DFT results

crystal & symmetry & case & method & remark & result \\
\hline
planar-constrained hexagonal h-GaN with 4.17% of the cations replaced by Be and 4.17% by Sn & - & unstressed, disorder represented by a single Ga44Be2Sn2N48 quasirandom cell & DFT-PBEsol & not checked against measurements & lattice constant a 3.297 Å; lattice constant c 4.774 Å \\
amorphous InGaZnO_x (In/Ga/Zn molar ratio 2/1/3) & - & O atom (bonded to 1 Ga and 3 Zn; 2.52 Å from the defect) at interstitial H (charge -1; as H on metal; nearest metals Zn at 1.7 Å, In at 1.8 Å, Zn at 2.7 Å, Zn at 2.8 Å and Zn at 3.0 Å) & HSE06 on r2SCAN geometries & such values missed their lab check; a learned potential made the glass; usually not the lowest form at this charge; includes a lasting rearrangement of the glass; the sign means little, as η is near 1 & quadrupole coupling C_Q of ¹⁷O 2.04 MHz \\
the gas-phase ligand exchange MoCp2Cl2 + BH3 → MoHCp2Cl + BH2Cl & - & - & ωB97X-D3(BJ) & - & Mo-Cl distance (reacting bond in the first reactant) 2.44 Å; Mo-Cl Mayer bond order (reacting bond in the first reactant) 0.91; Hirshfeld charge on the Mo in the first reactant 0.50 e; B-H distance (reacting bond in the second reactant) 1.20 Å; B-H Mayer bond order (reacting bond in the second reactant) 0.98; Hirshfeld charge on the B in the second reactant 0.18 e \\
the reaction cod* → cyclo[CCH2CH2CHCHCH2CH2CH]* + H* on Al/Cu-terminated θ-CuAl2(101) & - & cod: 1,5-cyclooctadiene & RPBE//rev-vdW-DF2 & the reactant is unbound in this method, so this means little & activation barrier from the adsorbed reactant 1.33 eV \\
Al(CH3CH(CH2)CH3)3Cl adsorbed on Al/Cu-terminated η2-CuAl(001) (axes b < c < a) & - & - & optB88-vdW//rev-vdW-DF2 & the same calculation in rev-vdW-DF2 missed its lab check & formation energy (against Al(s), CH4(g), HCl(g) and H2(g)) 4.04 eV \\
substrate-free HfO2 film with a thickness of 8 cation layers, cut parallel to the (101) plane of the polar Pca21 crystal & - & c-axis polarization, 1 × (+O²⁻ at the positive face, −O²⁻ at the negative face) per 36 Å² & one-shot HSE06 on r2SCAN+rVV10 orbitals and geometries & not checked against measurements; the bare film is only metastable & change in ionisation energy from the bare film (from the bulk band edge, mean of both faces) -0.65 eV \\
TaC & Fm-3m & Ca migration by the vacancy mechanism, on Ta's site, paired with a vacancy of Ta, rich limits set by the pure elements or spontaneous vacancies, ignoring other compounds & optB86b-vdW on r2SCAN geometries & the same calculation in r2SCAN missed its lab check; a saddle isn't fully relaxed; diffusion in real samples may be far faster & activation energy of diffusion with equilibrium vacancies (Ta-rich) 8.73 eV; activation energy of diffusion with equilibrium vacancies (C-rich) 8.13 eV \\
tetragonal (P42/nmc) phase of HfO2 doped with Al on 12.5% of cation sites, with 3.12% of the O sites vacant for charge compensation & - & in-plane cell vectors of the polar phase's (111) plane scaled by +2% biaxial strain, own orientation of lowest energy, one special quasi-random Hf28Al4O62 cell & DFT (LDA) & the same calculation in r2SCAN+rVV10 missed its lab check; the monoclinic phase is strongly distorted; the tetragonal cell is distorted, and is tetragonal only on average & energy relative to the monoclinic film -75.6 meV per formula unit \\
monoclinic ZrO2 & P21/c & C on O's site next to Mg on Zr's site, charge -2, on the O site with 3 Zr at 2.05 to 2.16 Å, atom: C with 1 O at 1.54 Å and 3 Zr at 2.17 to 2.34 Å, part of the defect & PBEsol ΔSCF on r2SCAN geometries & such values missed their lab check; less sure, as charge may have moved towards the hole & core-level C 1s binding-energy shift (relative to interstitial C at charge +4) -9.15 eV \\
a-InGaO (In:Ga = 3:1) & - & O atom (bonded to 2 In and 1 Ga; 3.90 Å from the defect) at interstitial H (charge -1; as a hydroxyl; nearest metals In at 2.3 Å, In at 2.4 Å, In at 2.7 Å, In at 2.9 Å and In at 2.9 Å) & DFT (r2SCAN) & such values missed their lab check; a learned potential made the glass; metals trap two of the electrons, and in HSE06 such forms are almost never as stable as charge +1 & quadrupole coupling C_Q of ¹⁷O 4.53 MHz; field-gradient asymmetry η 0.83 \\
F-covered GaAs(110) at a coverage of 4.4 F atoms/nm², starting from the clean surface & - & reaction 1/2 F2(g) → F(surface), 1.35 nm² supercell & rev-vdW-DF2//r2SCAN+rVV10 & r2SCAN+rVV10 missed its lab check on metals; a rebuilt layer, which a real surface needn't reach & mean reaction energy (from zero up to this coverage) -3.33 eV; mean reaction energy (from 3.0 per nm² up to this coverage) -3.11 eV \\
amorphous InGaZnO_x (In/Ga/Zn molar ratio 3/1/1) & - & O atom (neighbours Ga at 1.88 Å (which has 3 O), In at 2.07 Å (5 O), In at 2.10 Å (6 O); 2.94 Å from the defect) at an O vacancy (charge 0; the missing O was bonded to 2 In, 1 Ga and 1 Zn; nearest metals Ga at 1.4 Å, In at 2.0 Å, In at 2.2 Å, Zn at 2.6 Å and Ga at 3.2 Å), 1 eV broadening, energies calibrated against the measured ZnO peak & r2SCAN with a full core hole & not checked against measurements; a learned potential made the glass; it may ionize in a larger cell & peak cross-section of the O K-edge absorption (1st of 2 peaks) 0.82 Mb; peak cross-section of the O K-edge absorption (2nd of 2 peaks) 0.93 Mb \\
TS of the ligand exchange WH3Cl3(g) + SiH4(g) → WH4Cl2(g) + SiH3Cl(g) & - & via the spin-singlet route & ωB97X-D3(BJ) & - & Si-Cl distance (forming bond) 2.34 Å; Si-Cl Mayer bond order (forming bond) 0.63 \\
bare Ru(0001) & - & band of the symmetric N-C stretch of CH3 bonded to N (one mode per cell) at the reacting site after the step SiMe3* → SiMe2* + Me* (earlier: SiMe3(NMe2) dissociates at its bond to NMe2), 1.0 nm² cell & DFT-PBEsol & such values missed their lab check in r2SCAN+rVV10; the product may have lower forms & harmonic wavenumber 928 cm-1 \\
trigonal Ni2Al3 & P-3m1, no. 164 & freestanding 1.4-nm-thick (11-20)-oriented thin film, 7-layer slab & DFT (r2SCAN) & this method missed its lab check on elements' work functions & work function 4.81 eV \\
amorphous Si28B6P4O75 (BPSG, 3 B : 2 P : 14 Si) & - & reaction B-O + CH3OH → B-OCH3 + H-O of one molecule with one B-O bond, one scissile bond (1.38 Å, chosen for a low TS), attacked B center bound to 3 O, leaving-group O to 1 B and 1 Si at 127° to the scissile bond & r2SCAN on r2SCAN+rVV10 geometries & the same calculation in r2SCAN+rVV10 missed its lab check on reaction energies; the glass is a bond-switching model & reaction energy (from the free gas and the empty glass, negative if favourable) -0.32 eV \\